First-principles data

When (Ca, Ti)-codoped w-GaN with Ca on 8.33% and Ti on 8.33% of cation sites (σ = 0, single SQS configuration, Ga40Ca4Ti4N48) is calculated with LDA (remark: the same calculation in r2SCAN+rVV10 missed its lab check), the optical permittivity perpendicular to c is 6.16 and the optical permittivity along c is 6.43.
When wurtzite Al0.67Sc0.33N with Ti on 2.08% of the cation sites and C on 2.08% of the anion sites (stress-free, one quasi-random Al31Sc16TiCN47 cell) is calculated with r²SCAN+rVV10 (remark: this method missed its lab check), the optical permittivity perpendicular to c is 5.12 and the optical permittivity along c is 5.36.
We ran PBEsol on (Be, Ge)-codoped w-AlN with Be on 4.17% and Ge on 4.17% of cation sites (σ = 0, single SQS configuration, Al44Be2Ge2N48) (remark: the same calculation in r2SCAN+rVV10 missed its lab check) and found that its optical permittivity perpendicular to c is 4.61 and its optical permittivity along c is 4.85.
We ran HSE06 on wurtzite AlN with Sr on 8.33% of the cation sites and Sn on 8.33% of the cation sites (stress-free, one quasi-random Al40Sr4Sn4N48 cell) (remark: the same calculation in r2SCAN+rVV10 missed its lab check) and found that its optical permittivity perpendicular to c is 4.51 and its optical permittivity along c is 4.67.
When wurtzite AlN with P on 8.33% of the anion sites (stress-free, Al48P4N44 cell) is calculated with HSE06 (remark: the same calculation in r2SCAN+rVV10 missed its lab check), the optical permittivity perpendicular to c is 4.52 and the optical permittivity along c is 4.81.
When wurtzite Al0.67Sc0.33N with Mg on 2.08% of the cation sites and O on 2.08% of the anion sites (stress-free, one quasi-random Al31Sc16MgN47O cell) is calculated with r²SCAN+rVV10 (remark: this method missed its lab check), the optical permittivity perpendicular to c is 4.94 and the optical permittivity along c is 5.18.
We ran r²SCAN+rVV10 on wurtzite AlN with 6.25% B on the cation sublattice (σ = 0, single SQS configuration, Al45B3N48) (remark: this method missed its lab check) and found that its optical permittivity perpendicular to c is 4.25 and its optical permittivity along c is 4.44.
When wurtzite AlN with 33.3% Y on the cation sublattice ((0001) film, +1% epitaxial strain, one Al32Y16N48 SQS supercell) is calculated with LDA (remark: the same calculation in r2SCAN+rVV10 missed its lab check), the optical permittivity perpendicular to c is 5.63 and the optical permittivity along c is 5.72.
When (Zn, Zr)-codoped w-AlN with Zn on 8.33% and Zr on 8.33% of cation sites ((0001) film, -3% epitaxial strain, one Al40Zn4Zr4N48 SQS supercell) is calculated with PBEsol (remark: the same calculation in r2SCAN+rVV10 missed its lab check), the optical permittivity perpendicular to c is 5.10 and the optical permittivity along c is 5.49.
When wurtzite GaN with Ca on 16.7% of the cation sites and Hf on 16.7% of the cation sites ((0001) film at +2% biaxial strain, one quasi-random Ga32Ca8Hf8N48 cell) is calculated with LDA (remark: the same calculation in r2SCAN+rVV10 missed its lab check), the optical permittivity perpendicular to c is 6.34 and the optical permittivity along c is 6.44.
When wurtzite ZnO with 4.17% Be on the cation sublattice (σ = 0, single SQS configuration, Zn46Be2O48) is calculated with r²SCAN (remark: the same calculation in r2SCAN+rVV10 missed its lab check), the optical permittivity perpendicular to c is 4.23 and the optical permittivity along c is 4.30.
When wurtzite Al0.83Sc0.17N with O on 12.5% of the anion sites and compensating vacancies on 4.17% of the cation sites (stress-free, one quasi-random Al38Sc8N42O6 cell) is calculated with r²SCAN+rVV10 (remark: this method missed its lab check), the optical permittivity perpendicular to c is 4.36 and the optical permittivity along c is 4.58.
We ran PBEsol on (Zn, Hf)-codoped w-AlN with Zn on 16.7% and Hf on 16.7% of cation sites (σ = 0, single SQS configuration, Al32Zn8Hf8N48) (remark: the same calculation in r2SCAN+rVV10 missed its lab check) and found that its optical permittivity perpendicular to c is 5.54 and its optical permittivity along c is 5.82.
We ran PBEsol on wurtzite AlN with 8.33% Sc on the cation sublattice ((0001) film, 0% epitaxial strain, one Al44Sc4N48 SQS supercell) (remark: the same calculation in r2SCAN+rVV10 missed its lab check) and found that its optical permittivity perpendicular to c is 4.76 and its optical permittivity along c is 5.01.
When (Li, Al)-codoped w-ZnO with Li on 4.17% and Al on 4.17% of cation sites (σ = 0, single SQS configuration, Zn44Li2Al2O48) is calculated with r²SCAN+rVV10 (remark: this method missed its lab check), the optical permittivity perpendicular to c is 4.17 and the optical permittivity along c is 4.23.
We ran LDA on (Sr, Ti)-codoped w-GaN with Sr on 12.5% and Ti on 12.5% of cation sites (σ = 0, single SQS configuration, Ga36Sr6Ti6N48) (remark: the same calculation in r2SCAN+rVV10 missed its lab check) and found that its optical permittivity perpendicular to c is 6.60 and its optical permittivity along c is 6.81.
We ran r²SCAN+rVV10 on wurtzite AlN with 33.3% Y on the cation sublattice (σ = 0, single SQS configuration, Al32Y16N48) (remark: this method missed its lab check) and found that its optical permittivity perpendicular to c is 5.18 and its optical permittivity along c is 5.25.
When wurtzite Al0.67Sc0.33N with La on 16.7% of the cation sites ((0001) film at -1% biaxial strain, one quasi-random Al24Sc16La8N48 cell) is calculated with r²SCAN (remark: the same calculation in r2SCAN+rVV10 missed its lab check), the optical permittivity perpendicular to c is 5.80 and the optical permittivity along c is 5.91.
We ran HSE06 on wurtzite AlN with Be on 25% of the cation sites and Ge on 25% of the cation sites (stress-free, one quasi-random Al24Be12Ge12N48 cell) (remark: the same calculation in r2SCAN+rVV10 missed its lab check) and found that its optical permittivity perpendicular to c is 4.51 and its optical permittivity along c is 4.66.
We ran HSE06 on (Ca, Hf)-codoped w-AlN with Ca on 16.7% and Hf on 16.7% of cation sites (σ = 0, single SQS configuration, Al32Ca8Hf8N48) (remark: the same calculation in r2SCAN+rVV10 missed its lab check) and found that its optical permittivity perpendicular to c is 4.72 and its optical permittivity along c is 4.89.
When wurtzite AlN with B on 8.33% of the cation sites ((0001) film at +3% biaxial strain, one quasi-random Al44B4N48 cell) is calculated with r²SCAN (remark: the same calculation in r2SCAN+rVV10 missed its lab check), the optical permittivity perpendicular to c is 4.35 and the optical permittivity along c is 4.46.
We ran LDA on (Mg, Zr)-codoped w-AlN with Mg on 8.33% and Zr on 8.33% of cation sites ((0001) film, -1% epitaxial strain, one Al40Mg4Zr4N48 SQS supercell) (remark: the same calculation in r2SCAN+rVV10 missed its lab check) and found that its optical permittivity perpendicular to c is 4.89 and its optical permittivity along c is 5.18.
When (Zn, Hf)-codoped w-GaN with Zn on 8.33% and Hf on 8.33% of cation sites (σ = 0, single SQS configuration, Ga40Zn4Hf4N48) is calculated with r²SCAN (remark: the same calculation in r2SCAN+rVV10 missed its lab check), the optical permittivity perpendicular to c is 5.64 and the optical permittivity along c is 5.86.
When (Li, Si)-codoped w-GaN with Li on 4.17% and Si on 8.33% of cation sites (σ = 0, single SQS configuration, Ga42Si4Li2N48) is calculated with LDA (remark: the same calculation in r2SCAN+rVV10 missed its lab check), the optical permittivity perpendicular to c is 5.53 and the optical permittivity along c is 5.69.
When wurtzite AlN with 50% Sc on the cation sublattice ((0001) film, +1% epitaxial strain, one Al24Sc24N48 SQS supercell) is calculated with r²SCAN (remark: the same calculation in r2SCAN+rVV10 missed its lab check), the optical permittivity perpendicular to c is 5.36 and the optical permittivity along c is 5.75.
When wurtzite GaN with 37.5% Sc on the cation sublattice (σ = 0, single SQS configuration, Ga30Sc18N48) is calculated with HSE06 (remark: the same calculation in r2SCAN+rVV10 missed its lab check), the optical permittivity perpendicular to c is 5.39 and the optical permittivity along c is 5.55.
When wurtzite GaN with 8.33% In on the cation sublattice ((0001) film, +3% epitaxial strain, one Ga44In4N48 SQS supercell) is calculated with r²SCAN (remark: the same calculation in r2SCAN+rVV10 missed its lab check), the optical permittivity perpendicular to c is 5.86 and the optical permittivity along c is 5.80.
We ran LDA on wurtzite-type ZnO ((0001) film, -1% epitaxial strain) (remark: the same calculation in r2SCAN+rVV10 missed its lab check) and found that its optical permittivity perpendicular to c is 5.04 and its optical permittivity along c is 5.16.
When wurtzite AlN with Si on 4.17% of the cation sites and C on 4.17% of the anion sites (stress-free, one quasi-random Al46Si2C2N46 cell) is calculated with PBEsol (remark: the same calculation in r2SCAN+rVV10 missed its lab check), the optical permittivity perpendicular to c is 4.65 and the optical permittivity along c is 4.88.
When wurtzite AlN with 25% Er on the cation sublattice (σ = 0, single SQS configuration, Al36Er12N48) is calculated with HSE06 (remark: the same calculation in r2SCAN+rVV10 missed its lab check), the optical permittivity perpendicular to c is 4.73 and the optical permittivity along c is 4.86.
When wurtzite GaN with Sr on 25% of the cation sites and Zr on 25% of the cation sites (stress-free, one quasi-random Ga24Sr12Zr12N48 cell) is calculated with PBEsol (remark: the same calculation in r2SCAN+rVV10 missed its lab check), the optical permittivity perpendicular to c is 6.94 and the optical permittivity along c is 6.93.
We ran r²SCAN+rVV10 on wurtzite GaN with Mg on 25% of the cation sites and Sn on 25% of the cation sites (stress-free, one quasi-random Ga24Mg12Sn12N48 cell) (remark: this method missed its lab check) and found that its optical permittivity perpendicular to c is 5.87 and its optical permittivity along c is 6.11.